Task: estimate the DD-RSH-CAM result for ZnSn₂O₃ [Pmn2₁].
Answer: strong-absorption onset (α = 10 μm⁻¹) 2.756 eV, reflectance R at λ = 589 nm 18.51 %, real part of the complex refractive index at 589 nm 2.510, k at 589 nm 0.000, real part of the complex refractive index at 193 nm 1.728 and k at 193 nm 1.016

Q: What does r²SCAN give for Pb_Bi in Bi₂Sb₂Te₃ [R3̄m] (1 of 8 replaced)?
A: The calculated HOMO-LUMO gap is 0.000 eV.

Task: estimate the HSE result for a sheet of SnHgSe2 [R3m] (1 layer) (remark: doubtful).
Answer: ionisation energy 5.2 eV

Task: estimate the GGA-PBEsol result for PdCoTi₂ [P4/mmm].
Answer: c12 118.0 GPa, c13 160.8 GPa, c33 265.2 GPa, c44 49.51 GPa, maximum local spin moment 0.236 μB and polycrystalline Poisson's ratio ν (Hill average) 0.379

Q: What does PET-OMat-S (machine-learned potential) give for V_Co⁰ in AlCoRu [F4̄3m] (24-atom simulation cell, with respect to the elemental phases)?
A: The energy of formation is 1.4 eV.

Task: estimate the GGA-PBEsol result for SnPt₂Ca₂ (100) [Immm] (6.7 Å thick).
Answer: E_vac − EF 3.5 eV

Q: What does r²SCAN+rVV10 give for a nanosheet of CoSb₂O₃Br₂ [P1̄] (1 layer thick) (remark: not the ground state)?
A: The average nearest-neighbor distance is 2.159 angstrom, the vertical height h between the lowest and highest atoms is 5.932 angstrom, the cell length a is 5.177 angstrom and the lattice parameter b is 8.117 angstrom.

Q: What does HSE give for Sc4Ir3Ni [I4/mmm]?
A: The D(E) averaged from about 0.4 eV below to about 0.4 eV above EF is 0.307 states/eV per atom.

Task: estimate the GGA-PBEsol result for a sheet of Sn3CuO4.
Answer: D(E) averaged from about 0.4 eV below to about 0.4 eV above EF 0.133 states/eV per atom

Task: estimate the r²SCAN+SOC result for Nb_Ta in CuTa₃ [Pm3̄n] (1 of 24 replaced) (remark: doubtful: it includes the strain energy of another functional's geometry).
Answer: ΔE_sub -0.1 eV

Q: What does MGGAC give for Ti₄GeN₃ [P6₃/mmc]?
A: The D(E) averaged from about 0.4 eV below to about 0.4 eV above EF is 0.456 states/eV per atom.

Task: estimate the MACE-MPA-0 (machine-learned potential) result for In_P in chalcopyrite-type CuPN₂ (1 of 8 replaced).
Answer: ΔE_sub 2.1 eV